orthorhombic Mn2Ba4O7 (Cmce); r²SCAN+U; elastic stiffness constant C44 53.4 GPa; elastic stiffness constant C55 41.2 GPa; elastic stiffness constant C66 39.2 GPa